{"formula": "single O atom inserted into amorphous Ti₃₈B₂₅N₃₇", "case": "single-cell value without ZPE, topmost saddle of the optimal percolation path, neighbors Ti (1.82 Å), Ti (1.85 Å), Ti (1.91 Å)", "xc": "r2SCAN", "remark": "not checked against measurements; for H in metallic glasses such barriers are mostly above the measured ones; a learned potential made the glass", "energy barrier to permeation per permeating atom measured from gas-phase O₂ (S = 1) [eV]": -1.12}